Computed values

When Al3Sc(111)/SiO2(0001) coincidence interface (α-quartz, O-terminated), Ti on Sc site (most open Sc site, solute density 1/0.87 nm⁻², coincidence cell 3:4, twist 30°, ε(SiO2) = 1.7%, 1.7%) is calculated with DFT (r2SCAN) (remark: not checked against measurements; an idealized interface, with no sites tried inside the SiO2; the partner has distorted; a lower structure may exist), the energy of the segregated solute minus that of the solute on a substitutional site in bulk Al3Sc is 0.03 eV.
We ran RPBE on W substituting for Al at the coincidence interface of Al3Sc(111) with N-terminated wurtzite AlN(000-1) (one solute atom per 1.16 nm², matched at 4:13 surface cells, rotated by 13.9°, AlN strained by 3.2% and 3.2%) (remark: not checked against measurements; an idealized interface, with no sites tried inside the AlN) and found that its lowest segregation energy, referenced to a substitutional site in bulk Al3Sc (negative values favour segregation) is -0.94 eV.
We ran DFT (r2SCAN) on Co substituting for Al at the coincidence interface of Al3Sc(111) with N-terminated TiN(111) (one solute atom per 0.87 nm², matched at 1:4 surface cells, rotated by 0°, TiN strained by -3.4% and -3.4%) (remark: not checked against measurements; an idealized interface, with no sites tried inside the TiN) and found that its lowest segregation energy, referenced to a substitutional site in bulk Al3Sc (negative values favour segregation) is -0.02 eV.
We ran DFT (PBEsol) on copper substituted for scandium at the coincidence-site-lattice (CSL) interface of Al3Sc(111) and Ru(0001) (A = 0.87 nm² per solute, coincidence lattice of 3:13 surface meshes, azimuthal rotation 16.1°, Ru strained by 2.7% and 2.7%) (remark: not checked against measurements; an idealized interface, with no sites tried inside the Ru) and found that its lowest segregation energy, referenced to a substitutional site in bulk Al3Sc (negative values favour segregation) is -1.42 eV.
When Mg substituting for Sc at the Σ11 (113)[1-10] symmetric tilt grain boundary in L12 Al3Sc (substituting for Sc 1.5 Å from the boundary plane, one solute atom per 1.11 nm²) is calculated with DFT (r2SCAN) (remark: not checked against measurements), the energy of the segregated solute minus that of the solute on a substitutional site in bulk Al3Sc is -0.67 eV.